compound, space group, system, method, remark, result
amorphous GaZnO_x (Ga/Zn = 2/1), -, "Ga atom (bonded to 4 O; 3.46 Å from the defect) at an O vacancy holding one H (charge +1; as H on metal; the missing O was bonded to 2 Ga and 2 Zn; nearest metals Zn at 1.9 Å, Ga at 1.9 Å, Zn at 2.4 Å, Ga at 2.4 Å and Zn at 3.4 Å)", HSE06 on r2SCAN geometries, such values missed their lab check; a learned potential made the glass, quadrupole coupling C_Q of ⁷¹Ga 14.2 MHz
amorphous In-Ga-Zn oxide (In:Ga:Zn = 1:1:2), -, "O atom (neighbours In at 2.04 Å (which has 5 O), In at 2.12 Å (6 O), In at 2.23 Å (6 O), Zn at 2.25 Å (5 O); 3.05 Å from the defect) at an O vacancy (charge +2; the missing O was bonded to 2 In, 1 Ga and 1 Zn; nearest metals In at 2.3 Å, Zn at 2.5 Å, Ga at 2.8 Å, In at 2.8 Å and Ga at 3.0 Å)", HSE06 on r2SCAN geometries, such values missed their lab check; a learned potential made the glass, quadrupole coupling C_Q of ¹⁷O -4.00 MHz; field-gradient asymmetry η 0.56
cubic RhAl (rhodium aluminide), "Pm-3m, #221", "Zn_Al defect, chemical-potential range limited by precipitation of the pure elements or by vacancies forming spontaneously, without other compounds as competing phases", optB86b-vdW on r2SCAN geometries, not checked against measurements, "solution energy (Rh-rich, Zn from bulk Zn) -1.22 eV; solution energy (Al-rich, Zn from bulk Zn) 0.51 eV"
baddeleyite-type hafnium dioxide, -, "Ti_Hf-Zr_Hf complex, charge -2, spin 1, about C1 symmetry, nucleus: Ti with 7 O at 2.14 to 2.34 Å, part of the defect and with the most spin", HSE06, -, net spin on the atom (in its Voronoi cell) 1.612 electrons; net s spin on the atom (in its PAW sphere) 0.008 electrons; net p spin on the atom (in its PAW sphere) 0.011 electrons; net d spin on the atom (in its PAW sphere) 1.513 electrons
bare W(110), -, "band of the symmetric C-H stretch of CH2 bonded to C and S (one mode per cell) at the reacting site after the step EtSH → SEt* + H* (EtSH dissociates at a bond to H), 1.1 nm² cell", PBEsol, such values missed their lab check in r2SCAN+rVV10; the product may have lower forms, harmonic wavenumber 2974 cm-1
zinc-blende carborundum, -, "Mn_Si defect, spin-5/2 defect in the -2 charge state, nearly tetrahedral (Td) symmetry, 3C host", HSE06, -, net spin on all the C atoms 0.32 electrons; net spin on all the Mn atoms 4.30 electrons; net spin on all the Si atoms 0.38 electrons
OOH adsorbed on an Ir(111) slab already carrying 2.5 Me-amd per nm², -, "1.61 nm² cell, Me-amd: N,N'-dimethylacetamidinate", rev-vdW-DF2, an adsorbed state may be short-lived, net Bader charge on the adsorbate -0.53 e; work function change on adsorption 0.17 eV; highest harmonic wavenumber of the adsorbate 3073 cm-1
"hydroxylated β-Ga2O3(010), with 5.8 terminal OH and 5.8 bridging OH per nm²", -, "C atom (in C5H5Mg; bonded to H, 2 C and Mg; one of 5 alike) of the adsorbed product of the step O-H* + MgCp2 → O-Mg(C5H5)* + CpH, coverage 0.73 per nm²", PBEsol ΔSCF on r2SCAN+rVV10 geometries, "its lab check passed, but had no case like this; the product may have lower forms", "core-level C 1s binding energy (from the vacuum level of the adsorbate-free surface, calibrated to one measured line) 288.88 eV"
"Hf:MgZnO2 (Pmc2₁) at [Hf] = 6.6×10²⁰ cm⁻³, i.e. 3.12% of the Mg sites", -, "long-range-ordered alloy, regularly spaced neutral dopants, constrained to the pristine r2SCAN cell, no SO coupling", r2SCAN, not checked against measurements, Fermi level above the conduction band edge (undoped host with as many electrons in jellium) 1.101 eV
YF3(010) with an extra YF3 formula unit, -, "reaction Y* + 3 F* + 3 CH4(g) → Y(CH3)3(g) + 3 HF(g) at the added Y atom (originally bonded to 6 F), cell area 1.66 nm²", HSE06-D3(BJ)//r2SCAN+rVV10, r2SCAN+rVV10 missed its lab check on which materials etch, overall reaction energy per atom removed 11.29 eV
ordered Hf0.5Zr0.5O2, "Pc, #7", "C_O-La_Hf complex, polar orthorhombic phase, Hf and Zr in alternate (001) planes, charge 0, spin 1/2, on the O site with 2 Hf and 2 Zr at a mean 2.19 Å, about C1 symmetry, nucleus: Hf with 6 O at 2.00 to 2.30 Å and 1 C at 2.17 Å, 2.17 Å from the atom with the most spin", HSE06, this charge is never the stable one; the isotropic part lacks core polarization, isotropic ¹⁷⁷Hf hyperfine coupling a 3.53 MHz; axial ¹⁷⁷Hf hyperfine coupling b (A∥ = a + 2b) 2.05 MHz
NH2NH adsorbed on Ru(0001) precovered with 9.8 CO per nm², -, 1.02 nm² cell, optB88-vdW//rev-vdW-DF2, the same calculation in rev-vdW-DF2 missed its lab check on clean surfaces, formation energy (against NH3(g) and H2(g)) -0.30 eV; change in adsorption energy from the clean surface (positive if weaker) -0.38 eV
acid hydrolysis of the Al–N bond in the AlN cluster model AlCl2(H2O)-NH2 by aqueous H3O⁺, -, "reactants plus 3 explicit H2O, etchant conc. 1 M, hydrolysis route", LC-ωPBE-D3(BJ)/SMD//B3LYP-D4, "this method missed its lab check; the change with temperature is unreliable; the metal has fewer neighbors than in many solids, so may react far more easily than its film; the metal may hold too few waters; ωB97M-V's barriers on metals are below measured ones", "log10 of the Eyring rate per bond in s⁻¹ (80 °C, 1 mol/L of etchant) 4.0; log10 of the Eyring rate per bond in s⁻¹ (160 °C, 1 mol/L of etchant) 4.5"
amorphous oxide with a metal composition of In:Ga:Zn = 1:4:1, -, nearest metal to an H on metal at an O vacancy holding one H (charge +1), HSE06 ΔSCF on r2SCAN geometries, not checked against measurements; a learned potential made the glass, scatter (1σ) of the core-level Ga 2p binding-energy shift (over 21 sites where that is Ga) 0.34 eV
La on Mo's site in free-standing monolayer 2H-MoSe2, -, -, HSE06, such values missed their lab check, transition level above valence band (+1/0) -0.13 eV; transition level below conduction band (+1/0) 2.11 eV; transition level relative to the vacuum level (+1/0) -5.85 eV; transition level above valence band (0/-1) 0.97 eV; transition level below conduction band (0/-1) 1.01 eV; transition level relative to the vacuum level (0/-1) -4.75 eV
first transition state (TS1) along the pathway by which H3PO4 breaks the Mo–O bond of MoO2(OH)-OMoO2OH (a cluster representing MoO3) in water, -, "4 further explicit waters, etchant at 1 mol/L, a path on which the metal first binds the new group; at this point: Mo-O forms", B3LYP-D4/C-PCM, -, Mo-O distance (bond to the leaving group) 1.848 Å; magnitude of the imaginary frequency 75 cm-1; Mo-O distance (forming bond) 3.058 Å; angle between the forming bond and the bond to the leaving group 80 degrees